{"formula": "H_i in a-In-Zn-O (In:Zn = 2:1)", "case": "EF at CBM, ½H2 as reference state, 168-atom structure no. 2", "xc": "DD-PBE0", "remark": "a learned potential made the glass; not checked against measurements; includes a lasting rearrangement of the glass", "formation energy at the most stable site (charge -1, as a hydroxyl beside two trapped electrons) [eV]": -0.18}
{"formula": "indium gallium zinc oxide", "sg": "No. 160", "case": "Y(Zn) center, ordered structure, charge state +1, phonon-carrier scattering neglected, defect concentration 1×10²⁰ cm⁻³, directionally averaged", "xc": "PBEsol (partly with r²SCAN force constants) + T-matrix and Boltzmann transport", "remark": "the same calculation in r2SCAN missed its lab check on dopants that give free carriers; the defect's scattering is probably a little low; the real, disordered material conducts heat much less well", "lattice thermal conductivity at 300 K (free paths limited by boundaries to 20 nm) [W/(m K)]": 4.96, "lattice thermal conductivity at 300 K (free paths limited by boundaries to 100 nm) [W/(m K)]": 8.30, "lattice thermal conductivity at 300 K (free paths limited by boundaries to 1000 nm) [W/(m K)]": 13.6}
{"formula": "cluster of 3 Ag atoms on Si(111) terminated by a single H on each top Si atom", "case": "most stable flat-lying geometry", "xc": "r²SCAN+rVV10", "remark": "the flat form isn't level", "shortest Ag-Ag distance within the cluster [Å]": 2.62, "shortest distance to a surface H atom [Å]": 1.78, "net Bader charge on the cluster [e]": 0.17, "net Hirshfeld spin moment on the cluster [μB]": 0.5, "adhesion energy against the free cluster frozen in this shape (positive if bound) [eV]": 1.09}
{"formula": "gas-phase dissociative electron attachment e⁻ + Mo(vinyl)F5 → Mo(vinyl)F4⁻ + F", "xc": "ωB97M-V//ωB97X-D3(BJ)", "remark": "not checked against measurements", "thermochemical threshold energy at 0 K [eV]": 0.09}